First-principles data

According to HSE06 hybrid DFT, a Si<sub>Al</sub> center in theta-aluminum(III) oxide (charge-state-specific ground-state geometry) (remark: not checked against measurements) has a trace of the relaxation volume tensor for q = +1, E<sub>F</sub> at the VBM of -1.7 Å3, a relaxation volume at charge +1, Fermi level at the bottom of the conduction band of 5.5 Å3, a rate of change of the formation energy with equibiaxial tensile strain in (001), charge +1, Fermi level at the top of the valence band of 18 meV/% and a ∂E<sub>form</sub>/∂ε for [100] uniaxial loading with free lateral relaxation, tensile strain positive, charge +1, Fermi energy at the VBM of -8 meV/%.